When the reaction O-H* + Hf(MeCp)2Me2 → O-Hf(MeCp)2Me* + CH4 (Hf(MeCp)2Me2 = dimethylbis(methylcyclopentadienyl)hafnium) on β-Si3N4(0001) with 6.0 OH and 6.0 NH per nm² (1.50 nm² cell, gas at 10 Pa) is calculated with transition-state theory on r2SCAN+rVV10 (remark: not checked against measurements; the slab has a lower form), the Arrhenius activation energy of the gaseous product's desorption step, 250 °C is 0.06 eV, the log10 of the attempt frequency for desorption of the volatile product in s⁻¹ at 250 °C is 12.8 and the lg(k_des/s⁻¹) for gaseous product desorption, T = 250 °C is 12.2.
We ran transition-state theory on optB88-vdW//r2SCAN+rVV10 on the reaction O-H* + Hf(NMe2)4 → O-Hf(NMe2)3* + HNMe2 (Hf(NMe2)4 = tetrakis(dimethylamido)hafnium) at a full inhibitor layer of bis(dimethylamino)dimethylsilane (bound by SiMe2(NMe2)2 + H* → SiC4H12N* + C2H7N; 0.7 per nm²) on methylated amorphous SiO2 with 2.8 Si-CH3/nm² and 1.4 OH/nm² (model of SiOCH) (supercell area 1.45 nm², p_gas = 10 Pa) (remark: not checked against measurements; one patch of a glass that a learned potential made; the slab may have a lower form; with estimated vibrations) and found that its Arrhenius activation energy of the gaseous product's desorption step, 250 °C is 0.72 eV and its lg(k_des/s⁻¹) for gaseous product desorption, T = 250 °C is 10.8.
We ran transition-state theory on ωB97M-V//r2SCAN+rVV10 on the reaction O-H* + BCl3 → O-BCl2* + HCl on a-Al2O3 slab with 7.2 surface OH per nm² (supercell area 1.11 nm², p_gas = 10 Pa) (remark: not checked against measurements; one patch of a glass that a learned potential made; other bonds change too; the slab has a lower form; with estimated vibrations) and found that its Arrhenius activation energy of the gaseous product's desorption step, 250 °C is 0.41 eV and its lg(k_des/s⁻¹) for gaseous product desorption, T = 250 °C is 11.4.
We ran transition-state theory on HSE06-D3(BJ)//r2SCAN+rVV10 on the reaction O-H* + Zr(NMe2)4 → O-Zr(NMe2)3* + HNMe2 (Zr(NMe2)4 = tetrakis(dimethylamido)zirconium) on amorphous HfO2 with 6.7 OH per nm² (1.19 nm² cell, gas at 10 Pa) (remark: not checked against measurements; an upper limit; one patch of a glass that a learned potential made; with estimated vibrations) and found that its Arrhenius activation energy of the gaseous product's desorption step, 250 °C is 0.91 eV and its lg(k_des/s⁻¹) for gaseous product desorption, T = 250 °C is 10.5.